DFT results

- InAg2 (Pnma, orthorhombic): MS1 mean density of states in a window of roughly ±0.4 eV centred on E_F 0.274 states/eV per atom
- BiAuCa (Cmc2_1, orthorhombic), Au-site Mg, 1 out of 8: r2SCAN meta-GGA mean density of states in a window of roughly ±0.4 eV centred on E_F 0.267 states/eV per atom
- Sn4Au3CaBa2 (P-4m2, tetragonal): HSE06 hybrid DFT mean density of states in a window of roughly ±0.4 eV centred on E_F 0.412 states/eV per atom
- IrLaCa (Pnma, orthorhombic): DFT (PBEsol) mean density of states in a window of roughly ±0.4 eV centred on E_F 0.623 states/eV per atom
- Ga4Au4PdNi3Pt4 (I4mm, tetragonal): r2SCAN+rVV10 mean density of states in a window of roughly ±0.4 eV centred on E_F 0.337 states/eV per atom
- MoIr3 (P63/mmc): r2SCAN+rVV10 mean density of states in a window of roughly ±0.4 eV centred on E_F 0.586 states/eV per atom
- BiY6O12 (R-3, rhombohedral): HSE06 hybrid DFT mean density of states in a window of roughly ±0.4 eV centred on E_F 0.469 states/eV per atom
- SnGe (P-1): DFT (PBEsol) mean density of states in a window of roughly ±0.4 eV centred on E_F 0.083 states/eV per atom
- Pd3Cu4 (R-3), Zn substituting for Cu (next to 8 Cu), 1 in 16: HSE12s (remark: doubtful) mean density of states in a window of roughly ±0.4 eV centred on E_F 0.190 states/eV per atom
- Co2Sc2Si (C2/m, monoclinic), neutral Co vacancy, 35-atom host supercell: AM05 mean density of states in a window of roughly ±0.4 eV centred on E_F 0.962 states/eV per atom
- CuPt3Y2Ge4 (C222, orthorhombic), Pt-site Ni (4-fold site), 1 out of 9: BEEF-vdW (remark: doubtful: it relaxed to a cell whose proportions differ from the given one's by over 8%) mean density of states in a window of roughly ±0.4 eV centred on E_F 0.478 states/eV per atom
- Zn4Cu5Ag (P4/mmm, tetragonal), Ag-site Li, 1 out of 4: HSE06 hybrid DFT (remark: doubtful: it relaxed to a cell whose proportions differ from the given one's by over 8%) mean density of states in a window of roughly ±0.4 eV centred on E_F 0.201 states/eV per atom
- Zr3CN2 (P-6m2, hexagonal): DFT (PBEsol) mean density of states in a window of roughly ±0.4 eV centred on E_F 0.259 states/eV per atom
- Sn3PtBa (I4mm, tetragonal), Sn-site Ga (8-fold site), 1 out of 15: r2SCAN meta-GGA mean density of states in a window of roughly ±0.4 eV centred on E_F 0.339 states/eV per atom
- Cu2La2O5 (Pbam, orthorhombic), La-site Hf, 1 out of 8: HSE12s mean density of states in a window of roughly ±0.4 eV centred on E_F 0.203 states/eV per atom
- Zr2HfC3 (I4/mmm, tetragonal), C-site O (next to 4 Hf and 2 Zr), 1 out of 15: HSE06 hybrid DFT mean density of states in a window of roughly ±0.4 eV centred on E_F 0.124 states/eV per atom
- Ni2PdCo7 (P3m1, trigonal), Ni-site Au (site 1 of 2), 25% Au substitution: DFT (PBEsol) mean density of states in a window of roughly ±0.4 eV centred on E_F 0.965 states/eV per atom, spin polarization around the Fermi energy -61.86 %, M_tot per cell 26.37 Bohr magnetons, maximum atom-resolved spin moment 1.788 Bohr magnetons
- TiZr2Te6, neutral Te vacancy (next to 2 Ti and 1 Zr) in a sheet, 27-atom host supercell: DFT (PBEsol) mean density of states in a window of roughly ±0.4 eV centred on E_F 0.530 states/eV per atom
- FeSb2O6 (P4_2/mnm, tetragonal), neutral O vacancy (site 1 of 2), 36-atom host supercell: r2SCAN meta-GGA mean density of states in a window of roughly ±0.4 eV centred on E_F 0.180 states/eV per atom, spin polarization around the Fermi energy -68.23 %, M_tot per cell 17.21 Bohr magnetons, maximum atom-resolved spin moment 3.787 Bohr magnetons
- AlSrSi2 (P-3m1, trigonal): WC mean density of states in a window of roughly ±0.4 eV centred on E_F 0.219 states/eV per atom
- ZnSr2Ba2 (I4/mmm, tetragonal): rev-vdW-DF2 mean density of states in a window of roughly ±0.4 eV centred on E_F 1.215 states/eV per atom
- NbPd2 (Immm), W substituting for Nb, 11.1% W: optB88-vdW mean density of states in a window of roughly ±0.4 eV centred on E_F 0.625 states/eV per atom
- InIrSr2O6 (C2/m, monoclinic): DFT (PBEsol) mean density of states in a window of roughly ±0.4 eV centred on E_F 0.445 states/eV per atom, spin polarization around the Fermi energy -45.64 %, maximum atom-resolved spin moment 0.900 Bohr magnetons
- Zr3Hf4C7 (Cm, monoclinic), C-site Si (site 4 of 7), 1 out of 21: r2SCAN+D3(BJ) mean density of states in a window of roughly ±0.4 eV centred on E_F 0.151 states/eV per atom